Simulation summary

Compound; Space group; Case; Functional; Remark; Calculated band gap [eV]
ordered TiS1.25Te0.75; Pm, #6; -; HSE06+D3(BJ); -; 0.00
Mg5Zn; Amm2, #38; +3% biaxial strain in the (100) plane, other dimensions held; HSE06 hybrid DFT; -; 0.00
CsRbAgSb; P21/m; -; HSE06 hybrid DFT; -; 1.75
Cs2CaPbBr6; Fm-3m, #225; -; TASK; -; 5.35
tetrachlorosilane; I-43m, #217; at 2 GPa; r2SCAN0; -; 8.30
Mg2C; Fm-3m; -2.25% biaxial strain in the (001) plane, other dimensions held; HSE06 hybrid DFT; -; 1.36
Hf2ZrS3Te3; P3m1; -; DFT-LDA; -; 0.00
C2HCl5; Pnma, #62; at 2 GPa; OFR2; -; 4.63
Pd2Co3Pt2Ni; I-4m2, #119; +0.75% biaxial strain in the (100) plane; HSE06 hybrid DFT; -; 0.00
Ni2Se; Cmcm, #63; -; HSE03; -; 0.00
Ti5Nb4Al; P4/mmm, #123; on the lattice of Ti5W4Al; r2SCAN+SOC; -; 0.00
Ag3Cu5; P2/m, #10; -; HSE06 hybrid DFT; -; 0.00
SrCa4MgO6; C2/m; -; HSE06 hybrid DFT; -; 5.43
WMoRuCo5; P1, #1; -; HISS; -; 0.00
monosilane; C2/c, #15; -; DD-r2SCANH; -; 9.86
UPt2In; Fm-3m, #225; -; r2SCAN meta-GGA; not the ground state; 0.00